{"compound": "bare W(110) versus methylated amorphous SiO2 (a model of SiOCH), with 2.8 Si-CH3 and 1.4 OH per nm²", "system": "initial uptake of tetrakis(dimethylamido)hafnium after the inhibitor (dimethylamino)trimethylsilane (100 Pa; a full layer wherever it stays), P_prec = 10 Pa", "method": "transition-state theory on r2SCAN+rVV10 (no better than guessing on published processes)", "remark": "this method missed its lab check on sticking probabilities; first steps on ideal surfaces, not a film's selectivity; one patch of a glass that a learned potential made; the slab may have a lower form; this approach missed its lab check on selectivity; uptake on SiOCH is rough; uptake on W(110) may be too high", "log10 of the uptake rate ratio of W(110) to SiOCH at 150 °C": -3.9, "log10 of the uptake rate ratio of W(110) to SiOCH at 250 °C": -3.4, "log10 of the uptake rate ratio of W(110) to SiOCH at 350 °C": -3.1}